{"formula": "CaAgGe2", "sg": "Pnma", "xc": "PBEsol", "remark": "without LO-TO splitting", "highest Γ-point phonon frequency [cm-1]": 241}
{"formula": "Al3Ga3In2P8", "sg": "Pm, #6", "case": "Ti replacing Al (site 2 of 3), 1 in every 6 substituted", "xc": "r2SCAN", "lattice parameter a [angstrom]": 6.846, "b-axis length [angstrom]": 3.954, "unit-cell edge length c [angstrom]": 13.11, "mean distance between the dopant and its 4 nearest neighbours [angstrom]": 2.443, "relative change in volume per atom [%]": 0.780}